r2SCAN+rVV10 gives La2CoSn4 (No. 38) a volume of 26 Å³ per atom.
r2SCAN gives MoS2 (No. 194) a magnetic moment of 0.0 μB per atom.
PBEsol predicts that SrCa2Pd (Cmcm) has a magnetic moment of 0.0 μB per atom.
r2SCAN predicts that Ti2Ge2SbTe (No. 99) has a formation energy of -0.5 eV per atom.
r2SCAN predicts that C15 TaBe2 has a phonon-limited resistivity at 300 K of 29 μΩ cm.
LDA predicts that HgPbBi (P3m1) has a volume of 27 Å³ per atom.
r2SCAN gives ZrV2O7 (No. 166) a theoretical band gap of 2.9 eV. As measured, ZrV2O7 (Pa-3) has an optical gap of 2.05 eV (ceramic, 298 K, UV-vis absorption).
r2SCAN predicts that Na2GaAlSi2O8 (No. 81) has a largest coupling of a longitudinal thickness vibration of 3.5 %, a largest longitudinal piezoelectric strain coefficient of 6.3 pC/N, a largest longitudinal piezoelectric stress coefficient of 0.43 C/m², a largest transverse coefficient e31,f of a clamped film of 0.61 C/m², a largest longitudinal piezoelectric voltage coefficient of 120.8 mV m/N and a largest harvesting figure e31,f²/ε of 6.6 GPa.
vdW-DF-cx predicts that vacancy-ordered double perovskite Rb2TeCl6 has a density of 3.16 g/cm³ and an energy above competing phases of -87 meV/atom. As measured, Rb2TeCl6 (Fm-3m) has a density of 3.146 g/cm³.
HSE06 predicts that K2(N3)I (No. 127) has a theoretical band gap of 5.1 eV.
r2SCAN predicts that Rb5LiMoO6 (No. 111) has a density of 3.04 g/cm³ and a cohesive energy of 3.90 eV/atom.
HSE06 predicts that AgSiAs (R3m) has a theoretical least direct gap of 1.89 eV.